Relaxed structures from a DFT study of a Ga vacancy near the interface of Al2O3 on In0.5Ga0.5As(110)

They can include metastable forms and reference structures, such as a clean host or a free molecule. Learned potentials proposed many of the starting structures, and made any amorphous part.

A periodic cell (Al120As108Ga59H8In48O180, charge +2, net moment 1 μB), relaxed in HSE06:
523
Lattice="11.849 12.4576 0 -11.849 12.4576 0 0.4713 -0.3127 30.4117" pbc="T T T"
As 1.618 4.065 0.164
As -4.505 8.23 0.177
As 1.585 8.155 0.212
As 7.355 8.232 0.174
As 1.59 16.518 0.179
As 1.602 20.627 0.213
As -10.242 12.367 0.335
As 1.548 12.338 0.356
As 7.817 16.549 0.413
As -4.029 16.583 0.444
Ga 3.062 6.122 0.5
Ga 3.054 18.57 0.505
Ga 9.083 14.325 0.617
Ga -2.771 14.353 0.644
Ga -2.965 6.424 0.657
Ga -2.927 10.014 0.719
Ga 8.93 10.018 0.704
Ga -2.946 18.894 0.663
As -4.107 12.263 0.831
As 7.737 12.253 0.832
Ga -9.145 10.232 0.868
Ga 2.679 10.22 0.866
Ga -9.135 14.482 0.899
Ga 2.653 14.459 0.912
H -3.294 12.278 2.112
H 8.538 12.269 2.12
In 0.19 4.064 2.366
In 0.183 16.525 2.389
In -5.81 8.142 2.462
In 0.231 8.149 2.452
In 6.043 8.142 2.454
In 0.116 12.28 2.542
In 6.088 16.538 2.468
In -5.752 16.558 2.492
In 0.253 20.618 2.457
In 0.14 24.749 2.508
As -1.385 1.963 2.636
As -1.444 6.129 2.57
As 4.418 6.097 2.586
As -7.458 10.186 2.645
As 4.383 10.178 2.629
As -7.408 14.507 2.636
As 4.419 14.495 2.618
As 4.422 18.548 2.584
As -1.43 18.604 2.58
As -1.426 22.637 2.642
As -1.444 10.168 2.662
In -6.027 12.329 2.689
In 5.809 12.324 2.685
As -1.389 14.425 2.66
As 1.657 4.027 4.586
Ga -2.86 6.09 4.635
As -4.264 8.146 4.6
As 1.703 8.128 4.626
As 7.591 8.149 4.589
Ga 8.957 10.217 4.647
As -10.153 12.309 4.638
As -4.226 16.474 4.628
As 1.664 16.486 4.597
As 7.618 16.464 4.61
Ga -2.851 18.553 4.639
As 1.716 20.587 4.635
Ga 3.092 6.061 4.657
Ga -8.806 10.218 4.726
Ga -2.903 10.217 4.666
Ga 3.035 10.214 4.71
As -4.289 12.309 4.678
As 1.692 12.306 4.651
As 7.561 12.304 4.667
Ga -8.814 14.422 4.701
Ga -2.888 14.384 4.664
Ga 3.032 14.416 4.695
Ga 8.962 14.379 4.65
Ga 3.103 18.516 4.663
As -1.527 1.901 6.741
In 0.064 3.983 6.665
As 4.416 6.047 6.736
As -1.525 6.059 6.724
In -5.838 8.127 6.699
In 0.063 8.137 6.66
In 6.008 8.122 6.68
As -1.523 10.222 6.717
In 0.076 12.296 6.706
As -1.524 14.364 6.743
In -5.827 16.442 6.714
In 0.072 16.441 6.676
In 6.024 16.436 6.702
As -1.517 18.518 6.728
As 4.427 18.505 6.745
In 0.077 20.589 6.67
As -1.514 22.675 6.702
In 0.081 24.752 6.694
As -7.422 10.214 6.772
As 4.424 10.209 6.752
In -5.847 12.306 6.781
In 6 12.298 6.767
As -7.446 14.381 6.773
As 4.407 14.375 6.762
As 1.62 3.964 8.787
Ga -2.895 6.042 8.796
Ga 3.001 6.035 8.761
As -4.247 8.123 8.787
As 1.642 8.12 8.754
As 7.598 8.11 8.771
Ga -8.819 10.187 8.815
Ga -2.89 10.209 8.778
Ga 3.015 10.193 8.783
Ga 8.962 10.184 8.755
As -10.19 12.271 8.791
As 1.651 12.274 8.803
As 7.602 12.269 8.841
Ga -2.881 14.349 8.83
Ga 8.962 14.347 8.831
Ga -8.842 14.361 8.828
Ga 3.006 14.356 8.81
As -4.256 16.415 8.819
As 1.637 16.425 8.792
As 7.595 16.415 8.813
Ga -2.886 18.49 8.799
Ga 3.022 18.491 8.777
As 1.658 20.573 8.765
As -4.259 12.284 8.855
As 4.394 5.999 10.801
In 0.029 8.108 10.811
In 5.97 8.074 10.817
As 4.403 10.165 10.84
As 4.413 18.487 10.825
In 0.079 20.545 10.845
As -1.525 22.633 10.82
In 0.051 3.946 10.889
As -1.551 6.019 10.892
In -5.84 8.097 10.861
As -7.426 10.175 10.869
As -1.553 10.198 10.85
In -5.872 12.28 10.921
In 0.062 12.268 10.883
In 5.956 12.27 10.873
In 11.922 12.254 10.863
As -7.491 14.327 10.921
As -1.549 14.334 10.939
As 4.375 14.338 10.898
In -5.868 16.376 10.887
In 0.064 16.393 10.892
In 5.978 16.398 10.873
As -1.533 18.472 10.892
As -1.545 1.863 10.956
Ga 3.05 6.001 12.848
Ga 8.851 10.145 12.788
Ga -2.946 6.024 12.948
As 1.635 8.046 12.869
As 7.538 8.052 12.915
Ga 3 10.11 12.86
Ga -3.001 10.22 12.858
As -10.135 12.185 12.926
Ga -2.963 18.413 12.921
Ga 3.089 18.459 12.89
As 1.699 20.543 12.91
As 1.684 3.925 12.953
As -4.31 8.097 12.986
Ga -8.725 10.132 12.96
As 1.697 12.22 12.95
As 7.531 12.261 13.013
Ga -8.804 14.308 13.035
Ga -2.932 14.313 13.025
Ga 3.031 14.328 12.982
Ga 8.889 14.359 13.016
As -4.352 16.367 13.029
As 1.696 16.411 12.961
As 7.527 16.415 13.014
As -4.365 12.283 13.054
In -0.076 8.088 14.84
As -1.619 10.154 14.842
In 11.835 12.112 14.849
In -0.048 20.485 14.847
As -1.688 22.526 14.833
As 4.34 5.995 14.949
In 5.704 12.132 14.866
In -0.015 12.193 14.919
As -1.553 18.393 14.947
As -1.389 1.827 15.039
As -1.558 5.944 14.996
In 6.002 7.997 15.025
As 4.302 9.986 14.986
As -1.421 14.343 15.026
As 4.372 18.455 15.011
In 0.167 3.985 15.065
In -5.867 8.061 15.114
As -7.401 10.192 15.076
In 0.147 16.4 15.062
As -7.487 14.284 15.195
As 4.386 14.37 15.163
In -5.9 16.371 15.186
In 6.033 16.385 15.172
In -5.697 12.287 15.369
As 8.424 10.219 16.528
Ga 2.609 6.364 16.655
Ga 2.564 18.763 16.681
Ga -9.144 9.874 16.791
Ga 2.652 9.936 16.817
Ga -2.927 10.201 16.924
As -10.298 12.182 17.002
As 1.639 12.222 16.966
As -3.951 16.219 17.019
Ga -2.822 5.918 17.127
As 1.034 8.138 17.114
Ga 2.767 14.419 17.056
Ga -9.099 14.478 17.075
As 7.97 16.09 17.105
Ga -2.828 18.407 17.056
As 1.033 20.594 17.119
As -4.273 7.972 17.224
As 7.556 8.003 17.178
As 1.503 4.222 17.315
As 1.452 16.613 17.326
As -4.061 12.355 17.431
Ga -2.242 14.144 17.372
Ga 9.987 14.43 17.423
O 3.61 6.722 18.243
H -8.384 9.541 18.226
H 3.484 9.551 18.206
O -1.502 10.027 18.278
H -4.69 16.292 18.34
O 3.545 19.157 18.268
O -1.292 22.579 18.31
H 7.221 16.102 18.417
O -1.108 15.346 18.484
O -0.849 2.984 18.577
Al 11.419 11.567 18.574
O 10.522 13.088 18.81
O -1.843 5.574 18.91
O -8.437 13.989 18.911
O 3.369 13.991 18.886
O -1.892 18.104 18.862
O -1.345 13.011 18.965
O 5.007 16.64 19.097
O -6.814 16.65 19.112
Al -0.551 16.954 19.119
Al -0.368 4.609 19.226
Al -0.861 11.397 19.181
Al 2.112 12.637 19.319
Al 3.888 5.454 19.407
Al 3.912 8.069 19.374
Al -9.659 12.66 19.388
Al 3.842 17.88 19.418
Al 3.859 20.506 19.39
O 5.313 9.175 19.518
O 5.883 11.961 19.487
Al -4.787 8.509 19.648
O -6.587 9.151 19.579
Al 7.141 8.72 19.699
Al -2.093 9.171 19.733
O -3.779 9.938 19.69
Al -1.954 21.859 19.735
O 8.039 10.213 19.811
O 0.77 11.236 19.763
O -2.992 20.398 19.828
O 0.859 23.793 19.791
O -3.056 7.728 19.882
Al -0.658 1.904 20.045
Al -0.665 14.349 19.96
Al 4.052 15.238 19.951
Al -7.768 15.275 19.968
O -5.54 11.671 20.091
O 2.848 4.23 20.197
Al 4.903 10.779 20.198
O -8.572 11.332 20.227
O 3.184 11.32 20.196
O 2.818 16.65 20.207
Al -2.824 18.741 20.244
O 1.127 1.439 20.303
Al -2.834 6.104 20.292
O 2.309 8.429 20.278
O 1.121 13.881 20.265
O 2.303 20.912 20.309
O 0.746 5.791 20.378
O 4.596 6.734 20.421
Al -6.916 10.684 20.399
O 5.95 14.848 20.367
O -5.865 14.882 20.409
Al -5.541 16.621 20.366
Al 6.252 16.566 20.375
O 0.728 18.234 20.411
O 4.555 19.163 20.425
O -4.48 5.463 20.524
Al 1.897 10.15 20.503
O -4.467 18.037 20.484
Al 6.292 13.167 20.585
Al 1.915 22.641 20.554
O -0.544 8.618 20.658
O -1.768 10.823 20.744
O -0.892 16.141 20.747
O -0.491 21.091 20.742
O -0.734 3.702 20.809
Al -3.742 11.277 20.763
Al -5.493 13.248 20.768
Al 0.827 7.494 20.874
Al 0.831 19.929 20.895
O 10.159 10.793 20.96
Al 8.484 11.271 21.095
O 7.998 12.992 21.078
O -3.764 13.076 21.096
O -5.109 8.029 21.417
O 6.805 8.116 21.432
Al 1.734 4.72 21.475
Al 1.695 17.154 21.477
Al -5.949 6.441 21.564
Al 5.962 6.514 21.551
O 10.495 13.721 21.64
O -8.242 14.698 21.631
O 3.608 14.684 21.645
O -1.155 13.704 21.654
Al 1.926 1.88 21.804
Al 1.919 14.325 21.771
O -6.376 17.126 21.847
O 5.4 17.099 21.835
O -1.951 6.03 21.872
Al -0.646 10.032 21.95
O -1.994 18.528 21.851
O 5.079 10.294 21.976
O 5.264 12.887 21.963
O 1.208 10.008 22.122
O -6.832 10.263 22.149
O -6.573 12.951 22.074
Al -0.572 22.475 22.066
Al -2.798 13.953 22.224
Al -1.632 16.783 22.222
O 1.272 22.515 22.194
Al -1.505 4.319 22.257
Al 8.726 14.021 22.309
O -4.067 10.574 22.403
O 1.264 3.316 22.515
O 1.179 15.727 22.486
O -2.943 3.338 22.608
Al -5.351 9.327 22.579
Al 6.539 9.425 22.601
O 7.829 10.66 22.614
O -3.078 15.689 22.595
O 2.684 5.556 22.687
O 0.625 7.167 22.689
O 2.659 17.937 22.73
O 0.626 19.601 22.716
O -10.416 13.046 22.917
O 1.475 13.025 22.923
Al 11.449 12.982 22.94
Al 4.995 14.479 22.876
Al -1.16 7.239 23.007
Al -0.324 12.95 23.019
Al -6.997 14.503 22.984
Al -1.16 19.716 23.013
O 5.221 6.711 23.133
Al 4.758 11.663 23.105
O -1.388 8.963 23.17
O 6.777 14.623 23.234
O 5.198 19.127 23.152
Al 4.389 5.13 23.302
O -0.769 11.32 23.276
Al -7.066 11.696 23.259
Al 4.371 17.532 23.331
O -1.344 21.431 23.284
O 11.116 11.363 23.383
O -0.559 4.543 23.705
Al 1.961 9.718 23.676
O -2.878 12.981 23.7
O -0.68 16.916 23.687
O 2.921 8.269 23.837
O 8.987 13.043 23.805
Al 1.997 22.19 23.769
Al 2.014 6.699 23.911
O -5.368 14.499 23.882
Al 2.003 19.13 23.917
O 2.916 20.702 23.877
Al -3.866 11.48 23.959
O 4.448 15.888 24.026
Al 7.672 15.923 24
O -7.531 15.963 24.006
O 3.2 10.975 24.071
O 4.198 13.246 24.128
O -7.753 13.276 24.128
Al -4.215 15.828 24.105
O -0.527 1.739 24.227
O -5.677 8.786 24.198
O 6.138 8.818 24.198
O -8.625 10.986 24.154
O 6.133 11.656 24.18
O -5.568 11.773 24.2
Al 0.512 15.521 24.247
Al 0.614 3.143 24.257
Al 7.896 11.622 24.266
O -0.621 14.086 24.325
Al 4.562 7.736 24.389
Al 2.425 13.077 24.438
Al 4.557 20.158 24.41
Al -9.496 13.072 24.463
O -1.67 6.797 24.627
Al -1.11 10.119 24.58
O -4.911 17.265 24.649
O -1.696 19.208 24.609
O 6.917 17.273 24.663
Al -1.115 22.622 24.669
O 2.12 2.307 24.933
O 3.644 6.1 24.889
O 0.728 9.772 24.903
O -2.952 10.365 24.948
O 2.129 14.754 24.889
O 3.646 18.515 24.908
O 0.728 22.24 24.965
O 8.889 10.387 25.054
Al 9.796 14.006 25.083
Al -2.283 13.816 25.203
Al -0.577 17.848 25.239
Al -0.548 5.427 25.27
Al -5.785 13.217 25.266
O -2.986 15.444 25.335
O 8.833 15.46 25.304
O 0.965 6.473 25.399
O 0.943 18.906 25.387
Al 5.662 12.766 25.502
Al -8.105 15.309 25.543
Al 3.747 15.291 25.528
O 0.292 3.905 25.845
O 0.29 16.347 25.812
Al -5.266 8.548 25.91
Al 6.566 8.546 25.909
Al 3.245 10.983 25.911
O 7.439 12.704 25.92
O -4.089 12.99 25.943
Al -8.508 11.104 25.994
O -9.763 12.348 26.043
O 2.115 12.326 26.007
O -4.292 7.052 26.071
O -6.992 8.204 26.129
O 4.828 8.231 26.131
O -4.298 19.515 26.053
Al -2.546 19.522 26.14
Al -2.543 7.083 26.153
O -6.899 11.513 26.321
O -6.809 14.31 26.321
Al -4.974 17.817 26.282
Al 6.868 17.821 26.297
O -1.061 10.324 26.36
O 4.838 11.386 26.372
O 4.934 14.197 26.366
O -1.051 22.805 26.468
Al 3.813 5.661 26.618
Al 3.814 18.111 26.642
O 3.027 4.039 26.712
O -1.614 5.699 26.743
O 3.035 16.476 26.703
O -1.608 18.144 26.743
O 2.503 9.703 26.826
Al 0.644 9.951 26.774
Al -2.842 10.142 26.776
Al 8.989 10.113 26.838
O 10.119 13.923 26.779
O 2.559 22.232 26.846
Al 0.692 22.444 26.807
O -4.682 9.866 26.914
O -1.719 13.929 26.853
O 7.115 9.832 26.983
O 5.399 5.501 27.068
Al 8.967 15.532 27.108
Al -2.833 15.557 27.142
O 5.398 17.932 27.1
Al 1.217 19.312 27.137
Al 1.36 3.71 27.246
Al 1.204 6.848 27.167
Al 1.357 16.16 27.208
O -2.391 8.41 27.292
O -2.386 20.841 27.291
O 2.92 6.98 27.445
O 2.933 19.468 27.427
Al 3.739 8.574 27.525
O -4.093 16.807 27.472
O 7.748 16.799 27.474
Al 3.776 21.071 27.509
O 0.303 8.295 27.595
O 0.338 20.763 27.597
Al -6.064 10.776 27.688
Al -3.895 12.842 27.707
Al 7.825 12.773 27.651
O 0.95 2.021 27.797
Al 5.725 10.698 27.784
Al -10.064 12.838 27.814
Al 1.766 12.818 27.772
O 0.964 14.47 27.776
O 0.513 11.497 27.924
O 0.787 17.751 27.929
O 0.756 5.293 27.955
O -2.738 11.513 27.961
O 9.042 11.522 27.97
O 0.535 23.977 27.964
Al -6.866 13.706 28.072
O 7.992 14.435 28.135
Al -0.763 1.887 28.19
Al 4.906 13.709 28.158
Al -0.739 14.356 28.233
O -1.467 3.525 28.267
Al -0.988 5.224 28.331
O 6.206 12.337 28.321
O -5.531 12.38 28.284
O 3.355 13.029 28.344
O -8.439 13.065 28.277
O -3.766 14.488 28.253
O -1.418 16.005 28.302
Al -0.949 17.7 28.331
O -7.063 9.609 28.479
Al -1.186 8.268 28.632
O 4.701 9.556 28.551
Al -1.158 20.729 28.615
Al 10.723 11.505 28.723
Al -1.101 11.511 28.787
Al -4.865 15.806 28.839
Al 6.964 15.786 28.817
O -6.386 15.069 28.994
O 5.433 15.08 29.022
O -1.346 6.608 29.343
O -1.312 19.079 29.345
O 10.678 13.198 29.442
O -1.263 9.837 29.488
O -1.135 13.203 29.489
O -1.282 22.302 29.459
H 4.605 5.827 29.76
H 4.588 18.259 29.759
